crystal  space group  system  method  remark  result  observed
Sm3O3(AsO4)  P21/c  temperature: 300  Boltzmann equation in r²SCAN  -  average lattice thermal conductivity at 300 K (r2SCAN) 2.87 W/(m K); 300 K lattice thermal conductivity (LTC) in the lowest-κ direction from r2SCAN Boltzmann transport calculations 2.54 W/(m K); ratio of maximum to minimum directional lattice thermal conductivity at 300 K from the Boltzmann transport equation with the r2SCAN functional 1.36; mean fractional phonon linewidth ⟨Γ/ω⟩ at T = 300 K from r²SCAN 2.1 %; relative coherence contribution to the lattice thermal conductivity at 300 K (BTE, r2SCAN) 14.85 %  -
rhombohedral Sn6TlZn7K3Sb10  R3c  temperature: 300  Boltzmann equation in r²SCAN  -  average lattice thermal conductivity at 300 K (r2SCAN) 0.31 W/(m K); 300 K lattice thermal conductivity (LTC) in the lowest-κ direction from r2SCAN Boltzmann transport calculations 0.30 W/(m K); ratio of maximum to minimum directional lattice thermal conductivity at 300 K from the Boltzmann transport equation with the r2SCAN functional 1.02; r2SCAN Boltzmann-equation mean phonon linewidth relative to frequency at 300 K 6.50 %; relative coherence contribution to the lattice thermal conductivity at 300 K (BTE, r2SCAN) 47.00 %  -
tetragonal Pt7PdS8  P-4  temperature: 300  Boltzmann equation in r²SCAN  -  average lattice thermal conductivity at 300 K (r2SCAN) 24.9 W/(m K); 300 K lattice thermal conductivity (LTC) in the lowest-κ direction from r2SCAN Boltzmann transport calculations 24.79 W/(m K); ratio of maximum to minimum directional lattice thermal conductivity at 300 K from the Boltzmann transport equation with the r2SCAN functional 1.01; r2SCAN Boltzmann-equation mean phonon linewidth relative to frequency at 300 K 0.18 %; relative coherence contribution to the lattice thermal conductivity at 300 K (BTE, r2SCAN) 0.40 %  -
rhombohedral Be3Si2O7  R32  temperature: 300  Boltzmann equation in r²SCAN  -  average lattice thermal conductivity at 300 K (r2SCAN) 15.2 W/(m K); 300 K lattice thermal conductivity (LTC) in the lowest-κ direction from r2SCAN Boltzmann transport calculations 11.67 W/(m K); ratio of maximum to minimum directional lattice thermal conductivity at 300 K from the Boltzmann transport equation with the r2SCAN functional 1.92; r2SCAN Boltzmann-equation mean phonon linewidth relative to frequency at 300 K 1.70 %; relative coherence contribution to the lattice thermal conductivity at 300 K (BTE, r2SCAN) 4.00 %  -
hexagonal W3Mg2O8  P6_3mc  temperature: 300  Boltzmann equation in r²SCAN  -  average lattice thermal conductivity at 300 K (r2SCAN) 19.8 W/(m K); 300 K lattice thermal conductivity (LTC) in the lowest-κ direction from r2SCAN Boltzmann transport calculations 11.34 W/(m K); ratio of maximum to minimum directional lattice thermal conductivity at 300 K from the Boltzmann transport equation with the r2SCAN functional 2.11; r2SCAN Boltzmann-equation mean phonon linewidth relative to frequency at 300 K 0.72 %; relative coherence contribution to the lattice thermal conductivity at 300 K (BTE, r2SCAN) 1.28 %  -
tetragonal Al6Be6C3Se5S4  P-4m2  temperature: 300  Boltzmann equation in r²SCAN  -  average lattice thermal conductivity at 300 K (r2SCAN) 45.7 W/(m K); 300 K lattice thermal conductivity (LTC) in the lowest-κ direction from r2SCAN Boltzmann transport calculations 19.43 W/(m K); ratio of maximum to minimum directional lattice thermal conductivity at 300 K from the Boltzmann transport equation with the r2SCAN functional 3.03; r2SCAN Boltzmann-equation mean phonon linewidth relative to frequency at 300 K 0.28 %; relative coherence contribution to the lattice thermal conductivity at 300 K (BTE, r2SCAN) 0.46 %  -
π-phase SnSe  -  temperature: 300  Boltzmann equation in r²SCAN  -  average lattice thermal conductivity at 300 K (r2SCAN) 0.57 W/(m K); 300 K lattice thermal conductivity (LTC) in the lowest-κ direction from r2SCAN Boltzmann transport calculations 0.57 W/(m K); ratio of maximum to minimum directional lattice thermal conductivity at 300 K from the Boltzmann transport equation with the r2SCAN functional 1.00; r2SCAN Boltzmann-equation mean phonon linewidth relative to frequency at 300 K 2.37 %; relative coherence contribution to the lattice thermal conductivity at 300 K (BTE, r2SCAN) 30.75 %  SnSe (orthorhombic distorted rock salt, Pnma): thermal conductivity 0.02 W/(cm K), or 2 W/(m K) (300 K)
orthorhombic ThMg4S6  Cmcm  temperature: 300  Boltzmann equation in r²SCAN  -  average lattice thermal conductivity at 300 K (r2SCAN) 2.48 W/(m K); 300 K lattice thermal conductivity (LTC) in the lowest-κ direction from r2SCAN Boltzmann transport calculations 1.75 W/(m K); ratio of maximum to minimum directional lattice thermal conductivity at 300 K from the Boltzmann transport equation with the r2SCAN functional 2.18; mean fractional phonon linewidth ⟨Γ/ω⟩ at T = 300 K from r²SCAN 2.6 %; relative coherence contribution to the lattice thermal conductivity at 300 K (BTE, r2SCAN) 20.00 %  -
Sm2O2(O2)  C2/m  temperature: 300  Boltzmann equation in r²SCAN  -  average lattice thermal conductivity at 300 K (r2SCAN) 11.8 W/(m K); 300 K lattice thermal conductivity (LTC) in the lowest-κ direction from r2SCAN Boltzmann transport calculations 9.61 W/(m K); ratio of maximum to minimum directional lattice thermal conductivity at 300 K from the Boltzmann transport equation with the r2SCAN functional 1.35; r2SCAN Boltzmann-equation mean phonon linewidth relative to frequency at 300 K 1.55 %; relative coherence contribution to the lattice thermal conductivity at 300 K (BTE, r2SCAN) 1.41 %  -
rhombohedral Cu2SmLaO4  R-3m  temperature: 300  Boltzmann equation in r²SCAN  -  average lattice thermal conductivity at 300 K (r2SCAN) 8.5 W/(m K); 300 K lattice thermal conductivity (LTC) in the lowest-κ direction from r2SCAN Boltzmann transport calculations 7.31 W/(m K); ratio of maximum to minimum directional lattice thermal conductivity at 300 K from the Boltzmann transport equation with the r2SCAN functional 1.50; r2SCAN Boltzmann-equation mean phonon linewidth relative to frequency at 300 K 3.38 %; relative coherence contribution to the lattice thermal conductivity at 300 K (BTE, r2SCAN) 2.41 %  -
tetragonal AlGa2Fe2N5  I-4m2  temperature: 300  Boltzmann equation in r²SCAN  without scattering by spins  average lattice thermal conductivity at 300 K (r2SCAN) 88.0 W/(m K); 300 K lattice thermal conductivity (LTC) in the lowest-κ direction from r2SCAN Boltzmann transport calculations 68.14 W/(m K); ratio of maximum to minimum directional lattice thermal conductivity at 300 K from the Boltzmann transport equation with the r2SCAN functional 1.44  -
tetragonal Be3GeAs2Te2  P-4m2  temperature: 300  Boltzmann equation in r²SCAN  -  average lattice thermal conductivity at 300 K (r2SCAN) 43.2 W/(m K); 300 K lattice thermal conductivity (LTC) in the lowest-κ direction from r2SCAN Boltzmann transport calculations 22.78 W/(m K); ratio of maximum to minimum directional lattice thermal conductivity at 300 K from the Boltzmann transport equation with the r2SCAN functional 2.35; r2SCAN Boltzmann-equation mean phonon linewidth relative to frequency at 300 K 0.23 %; relative coherence contribution to the lattice thermal conductivity at 300 K (BTE, r2SCAN) 0.41 %  -
SrCaZn2O4  P21/c  temperature: 300  Boltzmann equation in r²SCAN  -  average lattice thermal conductivity at 300 K (r2SCAN) 2.69 W/(m K); 300 K lattice thermal conductivity (LTC) in the lowest-κ direction from r2SCAN Boltzmann transport calculations 2.25 W/(m K); ratio of maximum to minimum directional lattice thermal conductivity at 300 K from the Boltzmann transport equation with the r2SCAN functional 1.46; mean fractional phonon linewidth ⟨Γ/ω⟩ at T = 300 K from r²SCAN 3.6 %; relative coherence contribution to the lattice thermal conductivity at 300 K (BTE, r2SCAN) 22.49 %  -
orthorhombic Zn2SiS2  Imm2  temperature: 300  Boltzmann equation in r²SCAN  -  average lattice thermal conductivity at 300 K (r2SCAN) 14.9 W/(m K); r2SCAN Boltzmann-equation mean phonon linewidth relative to frequency at 300 K 1.55 %; relative coherence contribution to the lattice thermal conductivity at 300 K (BTE, r2SCAN) 2.20 %  -
rhombohedral ZnCdTeS  R3m  temperature: 300  Boltzmann equation in r²SCAN  -  average lattice thermal conductivity at 300 K (r2SCAN) 10.3 W/(m K); 300 K lattice thermal conductivity (LTC) in the lowest-κ direction from r2SCAN Boltzmann transport calculations 8.31 W/(m K); ratio of maximum to minimum directional lattice thermal conductivity at 300 K from the Boltzmann transport equation with the r2SCAN functional 1.36; r2SCAN Boltzmann-equation mean phonon linewidth relative to frequency at 300 K 1.07 %; relative coherence contribution to the lattice thermal conductivity at 300 K (BTE, r2SCAN) 0.64 %  -
orthorhombic Ga4ZnON4  Imm2  temperature: 300  Boltzmann equation in r²SCAN  -  average lattice thermal conductivity at 300 K (r2SCAN) 37.2 W/(m K); 300 K lattice thermal conductivity (LTC) in the lowest-κ direction from r2SCAN Boltzmann transport calculations 21.65 W/(m K); ratio of maximum to minimum directional lattice thermal conductivity at 300 K from the Boltzmann transport equation with the r2SCAN functional 2.15; r2SCAN Boltzmann-equation mean phonon linewidth relative to frequency at 300 K 0.67 %; relative coherence contribution to the lattice thermal conductivity at 300 K (BTE, r2SCAN) 0.41 %  -